First-principles data

[HSE06 ΔSCF on r2SCAN geometries] gallium(III) phosphide (GaP), (Si_Ga–Si_Ga) defect complex, charge 0, atom: P with 2 Si at 2.25 to 2.28 Å and 2 Ga at 2.39 Å, 2.3 Å from the defect (remark: such values missed their lab check, which had only other elements; one k-point can split like atoms by about 0.3 eV): P 2p core-electron binding energy shift (ΔCEBE) relative to the pristine lattice = 0.29 eV
[HSE06 ΔSCF on r2SCAN geometries] 2H-MoS2 in P63/mmc, Cl on S's site next to P on S's site, 2H polytype, at the measured lattice, charge 0, atom: P with 3 Mo at 2.43 Å, part of the defect (remark: such values missed their lab check, which had only other elements): P 2p binding energy minus that of phosphorus substituting for sulfur in charge state -1 = 0.49 eV
[HSE06 ΔSCF on r2SCAN geometries] alpha-quartz germania in P3_121, no. 152, (P_Ge–Hf_Ge) defect complex, charge +1, atom: P with 4 O at 1.52 to 1.55 Å, part of the defect (remark: such values missed their lab check, which had only other elements): P 2p binding energy minus that of phosphorus substituting for germanium in charge state +1 = -0.22 eV